* tolbachite (CuCl2) (C2/m): r²SCAN+rVV10 E_form -0.80 eV per atom; vs experiment: formation enthalpy -51.4 kcal/mol
* orthorhombic TlCo₂F₆ (Imma): r²SCAN+U E_form -2.19 eV per atom